TlFeO2 [P21] / r²SCAN+U / energy gain ΔE of the lowest spin order identified, collinear or noncollinear, vs. the candidate's own order 18.5 meV per magnetic atom / energy gain of noncollinear order at fixed geometry 14.5 meV per magnetic atom / angle between the nearest non-collinear spins 135 deg / energy gain of noncollinear order over the lowest collinear state 18.5 meV per magnetic atom / noncoplanar stabilization energy relative to the most stable coplanar or collinear spin configuration 0.0 meV per magnetic atom / ΔE = E(FM) − E(lowest order, noncollinear included) 301 meV per magnetic atom
Sr2Cu2O5(010) [Pbam, #55] / r2SCAN / work function 5.7 eV